Within transition-state theory on r²SCAN+rVV10, the reaction OH* + HexSH → C6H13S* + H2O (HexSH = hexanethiol) on amorphous SiO$_{2}$ surface bearing 4.1 OH groups per nm² (1.45 nm² supercell, gas pressure 10 Pa) (remark: this method missed its lab check on sticking probabilities; one patch of a glass that a learned potential made; the slab has a lower form) is found to have an Arrhenius activation energy of the surface reaction starting from the adsorbed state at 250 °C of 1.60 eV, a log10 of the attempt frequency for reaction from the adsorbed state in s⁻¹ at 250 °C of 12.3, a log10 k$_{fwd}$ (k$_{fwd}$ in s⁻¹, adsorbed reactant) at 250 °C of -3.0, a log10 of the reverse rate constant in s⁻¹ at 250 °C of 5.5 and a base-10 logarithm of the reactive sticking coefficient, 250 °C of -12.0.
The reaction MoCl5 → MoCl4* + Cl* at a full inhibitor layer of butylphosphonic acid (bound by BuPO3H2 → PC4H10O3* + ½ H2; 5.6 per nm²) on bare TiN(100) (1.78 nm² cell, gas at 10 Pa) was studied in transition-state theory on rev-vdW-DF2//r²SCAN+rVV10 (remark: not checked against measurements; a surface atom is drawn up, over an unknown barrier; from a constrained structure, not a true saddle; the adsorbed precursor is ionized, so this holds only at about one per cell; with estimated vibrations), where its Arrhenius activation energy of the surface reaction starting from the adsorbed state at 400 °C equals 6.28 eV and its log10 k$_{fwd}$ (k$_{fwd}$ in s⁻¹, adsorbed reactant) at 400 °C equals -36.3.
Within transition-state theory on rev-vdW-DF2//r²SCAN+rVV10, the reaction Ru(tmm)(CO)3 → Ru(tmm)(CO)2* + CO (Ru(tmm)(CO)3 = tricarbonyl(trimethylenemethane)ruthenium) on β-Si$_{3}$N$_{4}$(0001) slab carrying 6.0 OH and 6.0 NH surface groups per nm² (1.50 nm² supercell, gas pressure 10 Pa) (remark: this method missed its lab check on sticking probabilities; the slab has a lower form; with estimated vibrations) is found to have an Arrhenius activation energy of the surface reaction starting from the adsorbed state at 250 °C of 1.71 eV, a log10 k$_{fwd}$ (k$_{fwd}$ in s⁻¹, adsorbed reactant) at 250 °C of -3.2, a log10 of the reverse rate constant in s⁻¹ at 250 °C of 8.2 and a base-10 logarithm of the reactive sticking coefficient, 250 °C of -16.7.
The reaction Hf(MeCp)2Me(OMe) → C14H19HfO* + H* (by C-H scission; Hf(MeCp)2Me(OMe) = methoxo(methyl)bis(methylcyclopentadienyl)hafnium) at a full inhibitor layer of ethanol (bound by EtOH → C2H5O* + ½ H2; 6.7 per nm²) on clean (110) surface of tungsten (1.48 nm² supercell, gas pressure 10 Pa) was studied in transition-state theory on optB88-vdW//r²SCAN+rVV10 (remark: not checked against measurements; an unconfirmed saddle; its electronic state is in doubt; the inhibitors move aside, over an unknown barrier; with estimated vibrations), where its Arrhenius activation energy of the surface reaction starting from the adsorbed state at 250 °C equals 2.78 eV, its log10 k$_{fwd}$ (k$_{fwd}$ in s⁻¹, adsorbed reactant) at 250 °C equals -16.1 and its base-10 logarithm of the reactive sticking coefficient, 250 °C equals -26.7.
The reaction RuCp2 → C10H9Ru* + H* (by C-H scission; RuCp2 = bis(cyclopentadienyl)ruthenium) at a full inhibitor layer of aniline (bound by aniline → C6H6N* + ½ H2; 5.4 per nm²) on clean (111) surface of copper (1.48 nm² supercell, gas pressure 10 Pa) was studied in transition-state theory on rev-vdW-DF2//r²SCAN+rVV10 (remark: not checked against measurements; a surface atom is drawn up, over an unknown barrier; from a constrained structure, not a true saddle; with estimated vibrations), where its Arrhenius activation energy of the surface reaction starting from the adsorbed state at 250 °C equals 3.08 eV, its log10 k$_{fwd}$ (k$_{fwd}$ in s⁻¹, adsorbed reactant) at 250 °C equals -17.0 and its base-10 logarithm of the reactive sticking coefficient, 250 °C equals -30.6.
Within transition-state theory on optB88-vdW//r²SCAN+rVV10, the reaction MoCl5 → MoCl4* + Cl* at a full inhibitor layer of (dimethylamino)trimethylsilane (bound by SiMe3(NMe2) → SiC3H9* + C2H6N*; 1.3 per nm²) on bare (001) face of TiSi$_{2}$ in the C54 structure (Strukturbericht notation) (1.57 nm² supercell, gas pressure 10 Pa) (remark: not checked against measurements; from a constrained structure, not a true saddle; the slab has a lower form; with estimated vibrations) is found to have an Arrhenius activation energy of the surface reaction starting from the adsorbed state at 400 °C of 1.34 eV, a log10 k$_{fwd}$ (k$_{fwd}$ in s⁻¹, adsorbed reactant) at 400 °C of 3.2 and a log10 of the one-way (forward) rate per site in s⁻¹ at 400 °C, with no reverse reaction of 3.1.
Within transition-state theory on optB88-vdW//r²SCAN+rVV10, the reaction RuCpEt(CO)2 → Ru(C5H5)Et(CO)* + CO* (RuCpEt(CO)2 = dicarbonyl(cyclopentadienyl)(ethyl)ruthenium) at a full inhibitor layer of (dimethylamino)trimethylsilane (bound by SiMe3(NMe2) → SiC5H14N* + ½ H2; 1.9 per nm²) on bare Ru(0001) (1.57 nm² cell, gas at 10 Pa) (remark: not checked against measurements; from a constrained structure, not a true saddle; the inhibitors move aside, over an unknown barrier; the top may be a constrained point on the way into the layer; with estimated vibrations) is found to have an Arrhenius activation energy of the surface reaction starting from the adsorbed state at 250 °C of 0.41 eV, a log10 k$_{fwd}$ (k$_{fwd}$ in s⁻¹, adsorbed reactant) at 250 °C of 8.2, a log10 of the reverse rate constant in s⁻¹ at 250 °C of -6.7 and a base-10 logarithm of the reactive sticking coefficient, 250 °C of -4.5.
Within transition-state theory on r²SCAN+rVV10, the reaction O-H* + HfCl4 → O-HfCl3* + HCl at a full inhibitor layer of trimethoxy(phenyl)silane (bound by SiPh(OMe)3 + H* → SiC8H11O2* + CH4O; 2.5 per nm²), less one molecule per cell, on amorphous HfO$_{2}$ surface bearing 6.7 OH groups per nm² (1.19 nm² supercell, gas pressure 10 Pa) (remark: not checked against measurements; one patch of a glass that a learned potential made; the reference layer relaxed to a lower form; with estimated vibrations) is found to have an Arrhenius activation energy of the surface reaction starting from the adsorbed state at 250 °C of 1.71 eV, a log10 of the attempt frequency for reaction from the adsorbed state in s⁻¹ at 250 °C of 13.1, a log10 k$_{fwd}$ (k$_{fwd}$ in s⁻¹, adsorbed reactant) at 250 °C of -3.4, a log10 of the reverse rate constant in s⁻¹ at 250 °C of 1.5, an Arrhenius activation energy for desorption of the gaseous product at 250 °C of 0.38 eV and a log10 of the attempt frequency for desorption of the volatile product in s⁻¹ at 250 °C of 14.2.
The reaction O-H* + WCl5 → O-WCl4* + HCl at a full inhibitor layer of acetylacetone (enol) (bound by Hacac + OH* → C5H7O2* + H2O; 3.6 per nm²), less one molecule per cell, on amorphous Al2O3 with 7.2 OH per nm² (1.11 nm² cell, gas at 10 Pa) was studied in transition-state theory on optB88-vdW//r²SCAN+rVV10 (remark: not checked against measurements; from a constrained structure, not a true saddle; one patch of a glass that a learned potential made; the slab has a lower form; the top may be a constrained point on the way into the layer; with estimated vibrations), where its Arrhenius activation energy of the surface reaction starting from the adsorbed state at 400 °C equals 0.61 eV, its log10 k$_{fwd}$ (k$_{fwd}$ in s⁻¹, adsorbed reactant) at 400 °C equals 8.7 and its base-10 logarithm of the reactive sticking coefficient, 400 °C equals -1.2.
The reaction [C4H9S]* + HfCl4 → Cl* + [C4H9S]HfCl3 at a full inhibitor layer of butanethiol (bound by BuSH + OH* → C4H9S* + H2O; 4.1 per nm²) on amorphous MoO$_{3}$ surface bearing 4.1 OH groups per square nanometer, a model of the native oxide on Mo metal (1.46 nm² supercell, gas pressure 10 Pa) was studied in transition-state theory on r²SCAN+rVV10 (remark: not checked against measurements; from a constrained structure, not a true saddle; one patch of a glass that a learned potential made; the products lie above the transition state; with estimated vibrations), where its Arrhenius activation energy of the surface reaction starting from the adsorbed state at 250 °C equals 1.22 eV, its log10 of the attempt frequency for reaction from the adsorbed state in s⁻¹ at 250 °C equals 13.1, its log10 k$_{fwd}$ (k$_{fwd}$ in s⁻¹, adsorbed reactant) at 250 °C equals 1.3 and its base-10 logarithm of the reactive sticking coefficient, 250 °C equals -11.1.
The reaction O-H* + HfCl4 → O-HfCl3* + HCl at a full inhibitor layer of butanethiol (bound by BuSH + OH* → C4H9S* + H2O; 3.1 per nm²) on amorphous Ta$_{2}$O$_{5}$ surface bearing 4.7 OH groups per nm² (1.27 nm² supercell, gas pressure 10 Pa) was studied in transition-state theory on HSE06-D3(BJ)//r²SCAN+rVV10 (remark: not checked against measurements; an unconfirmed saddle; one patch of a glass that a learned potential made; the slab has a lower form; with estimated vibrations), where its Arrhenius activation energy of the surface reaction starting from the adsorbed state at 250 °C equals 0.91 eV, its log10 k$_{fwd}$ (k$_{fwd}$ in s⁻¹, adsorbed reactant) at 250 °C equals 4.4 and its base-10 logarithm of the reactive sticking coefficient, 250 °C equals 0.0.
Within transition-state theory on r²SCAN+rVV10, the reaction C5H14NSi* + H2 → SiMe3(NMe2) + H* at a full inhibitor layer of (dimethylamino)trimethylsilane (bound by SiMe3(NMe2) → SiC5H14N* + ½ H2; 2.0 per nm²) on clean (110) surface of molybdenum (1.54 nm² supercell, gas pressure 10 Pa) (remark: this method missed its lab check on layers' densities and losses) is found to have an Arrhenius activation energy of the surface reaction starting from the adsorbed state at 250 °C of 0.21 eV, a log10 of the attempt frequency for reaction from the adsorbed state in s⁻¹ at 250 °C of 12.3, a log10 k$_{fwd}$ (k$_{fwd}$ in s⁻¹, adsorbed reactant) at 250 °C of 10.3, a log10 of the reverse rate constant in s⁻¹ at 250 °C of 7.6, an Arrhenius activation energy for desorption of the gaseous product at 250 °C of 0.99 eV and a log10 of the attempt frequency for desorption of the volatile product in s⁻¹ at 250 °C of 18.5.